We ran LDA on MoPt5 (space group Cm, #8) (+1% biaxial strain in the (001) plane) and found that its mean density of states in a window of roughly ±0.2 eV centred on E_F is 0.961 states/eV per atom, its E_strain is 2.910 meV atom⁻¹ and its average of the two in-plane principal stresses (tension taken as positive) is 3.312 GPa.
We ran PBE+rVV10L on Ti2CdSi (space group I4/mmm, #139) (remark: doubtful: it includes the strain energy of another functional's geometry) and found that its formation enthalpy is -0.25 eV per atom.
We ran PBEsol on In4SbAs3 (space group P-43m) and found that its volume is 29.6 Å³ per atom.
When NaFeHf2O6 (space group Amm2, #38) is calculated with LAK (remark: not the ground state), the net spin moment is 0.50 μB/atom.
When Li2AuSn (space group F-43m, #216) is calculated with LDA, the computed band gap E_g is 0.00 eV.
When GeSe (space group P6_3/mmc, #194) is calculated with rev-vdW-DF2, the mean distance to the closest neighbouring atom is 2.847 Å, the lattice parameter along the a axis is 3.904 Å, the length of lattice vector c is 6.953 Å and the shortest Ge nearest-neighbor distance is 2.847 Å.
When Sc2YN3 (space group Immm, #71) is calculated with PBE0, the computed minimum direct band gap is 2.307 eV.
We ran PBE on Au2Sn5 (space group I4/mmm) (at 8 GPa) and found that its lattice parameter along the a axis is 3.348 Å, its length of lattice vector c is 27.81 Å, its density is 10.52 g cm⁻³, its mean distance to the closest neighbouring atom is 3.030 Å and its average distance from the Sn site to its 12 nearest neighbors is 3.212 Å.
When MgSn5O6 (space group P4mm) is calculated with SevenNet-0+D3(BJ) (machine-learned potential), the shear modulus (VRH average) is 11.85 GPa, the VRH Young's modulus is 30.67 GPa, the second-order elastic constant C11 is 82.98 GPa, the second-order elastic constant C12 is 67.06 GPa, the second-order elastic constant C13 is 2.52 GPa and the second-order elastic constant C33 is 15.40 GPa.
When In3Al3N5P (space group P3m1) (+0.75% biaxial strain in the (0001) plane) is calculated with r2SCAN0, the computed minimum direct band gap is 0.683 eV.
When W3Mo5 (space group Cmm2, #35) (+2.4% uniaxial strain along [100]) is calculated with LDA, the mean density of states in a window of roughly ±0.2 eV centred on E_F is 0.631 states/eV per atom.
In the lab, unstrained GaAs (F-43m) shows an electron mass of 0.067 m_e (bulk). When zincblende GaAs (space group F-43m, #216) (+3% shear strain between [110] and [001]) is calculated with PBEsol, the electron effective mass is 0.03 m0.
When HfSnO4 (space group Cmmm, #65) is calculated with GW (G0W0@PBEsol), the computed band gap E_g is 3.98 eV.
When RuIr2Co3 (space group P3m1, #156) is calculated with PW91, the net spin moment is 0.80 μB/atom.
We ran PBEsol on PdAu (space group R-3m, #166) (+2.4% biaxial strain in the (0001) plane) and found that its lattice strain Δd/d_0 of the (0001) planes is -2.320 %.
We ran PBEsol on ZrMo2Cr (space group P2/m, #10) and found that its density is 8.947 g cm⁻³, its mean distance to the closest neighbouring atom is 2.655 Å, its lattice parameter along the a axis is 2.811 Å, its unit-cell edge length b is 4.342 Å, its length of lattice vector c is 5.174 Å and its lattice angle β of the conventional cell is 99.99 deg.